According to RPBE, Al4P3As [Cm] has a hole mass (harmonic mean over directions) of 0.309 m_e.
According to DFT-PBE, TaNbC2 [Pmma] has a density of states within about 0.2 eV of the Fermi level of 0.378 states/eV per atom.
According to DFT-PBEsol, rhombohedral ZrTaC₂ [R-3m] (uniaxial strain ∥ [0001]: +2%) has a volume of 11.9 Å³ per atom.
At the DFT-PBE level, rhombohedral MgFeO₃ [R-3] ((0001) plane strained biaxially by +4.5%) shows a density of states within about 0.2 eV of the Fermi level of 0.607 states/eV per atom, a spin polarisation near the Fermi level of -100 %, a largest spin moment on one atom of 1.740 μB, an energy relative to the unstrained cell of 39.99 meV/atom and a mean in-plane stress, positive in tension of 14.27 GPa.